| Formula | Case | Theory | Remark | Quadrupole coupling C_Q of ¹¹⁵In [MHz] |
|---|---|---|---|---|
| InGaZnO$_4$ (amorphous, quench rate = 270 K/ps) | In atom (bonded to 5 O and 1 H; to 6 O without the defect; 1.98 Å from the defect) at an O vacancy holding two H (charge 0; as two H on metals; the missing O was bonded to 2 In and 2 Ga; nearest metals Ga at 1.8 Å, In at 2.1 Å, Ga at 2.4 Å, In at 2.5 Å and In at 3.6 Å) | HSE06 on r2SCAN geometries | such values missed their lab check, which had only other elements; a learned potential made the glass; the sign means little, as η is near 1 | -143 |